When a hydroxyl's O at an O vacancy holding two H (charge +2) in a-InGaZnO4 (cooling rate 3 K/ps) is calculated with HSE06 ΔSCF on r2SCAN geometries (remark: a learned potential made the glass; some sites include a lasting rearrangement of the glass), the scatter (1σ) of the core-level O 1s binding-energy shift (over 7 sites) is 0.50 eV.
We ran HSE06 ΔSCF on r2SCAN geometries on the O atom (of those within 4 Å) whose 1s level changes most at interstitial H (charge -1) in amorphous 2:1:1 indium-gallium-zinc oxide (remark: not checked against measurements; a learned potential made the glass; some sites include a lasting rearrangement of the glass; most sites probably have a lower form) and found that its scatter (1σ) of the core-level O 1s binding-energy shift (over 27 sites) is 0.41 eV.
We ran LAK ΔSCF on r2SCAN geometries on the O atom (of those within 4 Å) whose 1s level changes most at an O vacancy holding one H (charge +1) in a-In-Zn-O (cation ratio In:Zn = 1:1) (remark: not checked against measurements; a learned potential made the glass; some sites include a lasting rearrangement of the glass) and found that its scatter (1σ) of the core-level O 1s binding-energy shift (over 12 sites) is 0.26 eV.
We ran HSE06 ΔSCF on r2SCAN geometries on the O atom (of those within 4 Å) whose 1s level changes most at an O vacancy (charge +2) in a-In-Ga-O (cation ratio In:Ga = 1:5) (remark: not checked against measurements; a learned potential made the glass; some sites aren't minima in HSE06; some sites include a lasting rearrangement of the glass) and found that its scatter (1σ) of the core-level O 1s binding-energy shift (over 8 sites) is 0.73 eV.
We ran r2SCAN ΔSCF on the O atom (of those within 4 Å) whose 1s level changes most at an O vacancy (charge +2) in amorphous 5:1:3 indium-gallium-zinc oxide (remark: not checked against measurements; a learned potential made the glass; some sites aren't minima in HSE06; some sites include a lasting rearrangement of the glass) and found that its scatter (1σ) of the core-level O 1s binding-energy shift (over 16 sites) is 0.33 eV.
We ran r2SCAN ΔSCF on the O atom (of those within 4 Å) whose 1s level changes most at interstitial H (charge -1) in amorphous 3:1:1 indium-gallium-zinc oxide (remark: not checked against measurements; a learned potential made the glass; most sites include a lasting rearrangement of the glass; most sites probably have a lower form) and found that its scatter (1σ) of the core-level O 1s binding-energy shift (over 16 sites) is 0.41 eV.
We ran LAK ΔSCF on r2SCAN geometries on a hydroxyl's O at interstitial H (charge -1; with two electrons trapped on metals) in a-In-Ga-O (cation ratio In:Ga = 1:1) (remark: a learned potential made the glass; some sites may ionize in a larger cell; some sites aren't minima in HSE06; most sites include a lasting rearrangement of the glass; most sites are probably less stable than at charge +1) and found that its scatter (1σ) of the core-level O 1s binding-energy shift (over 16 sites) is 0.55 eV.
When the O atom (of those within 4 Å) whose 1s level changes most at interstitial H (charge -1) in a-Ga-Zn-O (cation ratio Ga:Zn = 2:1) is calculated with r2SCAN ΔSCF (remark: not checked against measurements; a learned potential made the glass; most sites include a lasting rearrangement of the glass; most sites probably have a lower form), the scatter (1σ) of the core-level O 1s binding-energy shift (over 6 sites) is 0.58 eV.
When the O atom (of those within 4 Å) whose 1s level changes most at an O vacancy holding one H (charge -1; with two electrons trapped on metals) in a-In-Zn-O (cation ratio In:Zn = 2:1) is calculated with r2SCAN ΔSCF (remark: not checked against measurements; a learned potential made the glass; most sites may ionize in a larger cell; some sites aren't minima in HSE06; most sites include a lasting rearrangement of the glass; most sites are probably less stable than at charge +1), the scatter (1σ) of the core-level O 1s binding-energy shift (over 4 sites) is 0.37 eV.